Calculated properties

Task: estimate the GGA-PBEsol result for zirconium incorporated on the tantalum sublattice in rhombohedral TaWCo9Cu (space group R3m) (1 in every 4 substituted).
Answer: energy of substitution 0.3 eV

Task: estimate the r²SCAN result for V3Mo2Rh (space group P4/mmm).
Answer: lattice constant a 3.045 Å, c-axis lattice parameter 9.114 Å, theoretical density 8.795 g/cm³, average distance from each atom to its closest neighbor 2.614 Å and smallest interatomic separation 2.592 Å

Task: estimate the HSE result for a tetragonal RhAl8(100) slab (space group I4/mmm) (4.2 Å thin film) (remark: doubtful).
Answer: vacuum work function 4.3 eV

Q: What does PET-OMat-S (machine-learned potential) give for hexagonal SrCuSb (space group P6_3/mmc)?
A: The average volume per atom is 26 Å³ per atom.

Q: What does B1WC give for a neutral lead-on-cobalt antisite in trigonal PbCo2F6 (space group P-31m) (27-atom simulation cell) (remark: doubtful: the result may owe much to the strain of another method's geometry)?
A: The computed maximum bandgap in the neighbourhood of the Fermi energy is 2.190 eV and the computed HOMO-LUMO gap is 2.190 eV.

Q: What does r2SCAN+D3(BJ) give for a neutral phosphorus-on-nitrogen antisite (site 2 of 2) in monoclinic In3NPSb (space group Cm) (36 atoms per supercell, pure elements as reference)?
A: The formation enthalpy is -1.2 eV.

Q: What does GGA-PBEsol give for Cd substituting for Ag in KAgF4 (space group I4/mcm) (1 in 4)?
A: The total spin moment per cell is 1 μ_B and the largest on-site spin moment is 0.233 μ_B.

Q: What does HSE give for an orthorhombic TiTa(100) slab (space group Cmmm) (6.9 Å thin film) (remark: doubtful: it includes the strain energy of another functional's geometry)?
A: The specific surface energy is 2.4 J/m2.

Q: What does LDA give for lead incorporated on the antimony sublattice in monoclinic Sc6SbS4 (space group P2_1/m) (1 in every 4 substituted) (remark: doubtful: it includes the strain energy of another functional's geometry)?
A: The energy of substitution is 0.9 eV.

Q: What does LDA give for cubic IrIn2 (space group Fm-3m)?
A: The bulk elastic modulus is 132 GPa.

Task: estimate the AM05 result for ScNi2Zn (space group P4/mmm).
Answer: density of states within about 0.4 eV of the Fermi energy 0.457 states/eV per atom

Q: What does GGA-PBEsol give for CsSrSbBr6 (space group P312)?
A: The minimum optical phonon frequency ω_min at the Γ point (imaginary modes negative) is 11.43 cm⁻¹, the mean electronic dielectric constant ε_∞ is 3.204, the mean long-wavelength refractive index is 1.790 and the optical anisotropy Δn (n_e − n_o) is -0.118.